Calculated properties

HSE06+D3(BJ) gives MgVI₄ in C2/m (spins parallel) a calculated band gap of 3.59 eV.

HSE predicts that wurtzite AlP in P6₃mc (-0.75% biaxial strain in the (0001) plane) has a calculated band gap of 2.69 eV. In the lab, unstrained AlP (phase not stated) shows a band gap of 2.5 eV (at 0 or 4 K).

HSE predicts that In₂Al₃N₅ in C2/m (+1% biaxial strain in the (001) plane) has a calculated band gap of 3.29 eV.

GGA-PBEsol gives Sr₂Au₆In in Fm-3m (at 1 GPa) a calculated band gap of 0.00 eV.

HSE06+D3(BJ) predicts that NbW₃SSe₇ in P3m1 (at 1.5 GPa) has a calculated band gap of 0.00 eV.

optB88-vdW gives KRb₃Na₂Ir₂Br₁₂ in Cm a calculated band gap of 1.65 eV.

vdW-DF3-opt2 predicts that RbMgInTe₂ in Cmme has a calculated band gap of 0.00 eV.

evGW0@r2SCAN predicts that InGeS3 in C2/m has a calculated band gap of 1.99 eV.

DFT-LDA gives Al₃B₃Sb₄As₂ in P3m1 (-0.8% biaxial strain in the (0001) plane) a calculated band gap of 0.00 eV.

TM gives MoIrAu in P2₁/m a calculated band gap of 0.00 eV.

HSEsol predicts that Ni₇SnAl₄ in P-3m1 has a calculated band gap of 0.00 eV.

GW (G₀W₀@PBE) predicts that Li2SrNb2O7 in I4/mmm (-1% biaxial strain in the (001) plane) has a calculated band gap of 3.04 eV.

r²SCAN gives Pb2Zn3S2Se3 in Imm2 (on the lattice of Cd2Zn3S2Se3) a calculated band gap of 0.21 eV.

HSE predicts that Sb2GaP2As in I4mm has a calculated band gap of 0.00 eV.

HSE predicts that MoTi₂SnS₈ in P3m1 has a calculated band gap of 0.00 eV.

HSE gives HgZnSe₂ in Cm (+1.5% uniaxial strain along [11-20], other dimensions held) a calculated band gap of 0.69 eV.

HISS predicts that MnSnSe₄ in P2/m (spins parallel) has a calculated band gap of 0.00 eV.

WC predicts that BaZn₂ in Imma has a calculated band gap of 0.00 eV.

HSE predicts that Ga4Al3InAs6Sb2 in Cm (-1.2% uniaxial strain along [100]) has a calculated band gap of 0.91 eV.

TASK predicts that BaAl₂TiO₆ in R-3 (on the lattice of BaAl2HfO6) has a calculated band gap of 3.98 eV.

PBEsol+DMFT predicts that NiAgSn₆ in R-3 has a calculated band gap of 0.00 eV.

r2SCAN+SOC gives Zn₂InP₂ in I4/mmm a calculated band gap of 0.00 eV.

HSE predicts that β-SnSe in Cmcm has a calculated band gap of 0.48 eV. As measured, SnSe (Pnma) has a band gap of 0.92 eV (single crystal, grown by chemical vapour transport).

HSE06+D3(BJ) gives Hf4SnS9Te in P3m1 a calculated band gap of 0.00 eV.